Computed values

1. InGaZnO4 in P2/m, No. 10, Al-vacancy pair (Al_Ga–v_Ga), chemically ordered alloy: DFT-r2SCAN (remark: the host may rearrange around Al_Ga–v_Ga(0); Al_Ga–v_Ga can rearrange into a lower defect; the host may rearrange around v_Ga(0); v_Ga can rearrange into a lower defect) pair binding energy ((Al_Ga–v_Ga)^{×} from Al_Ga^{×} + v_Ga^{×}, energy cost of separating the pair) 0.07 eV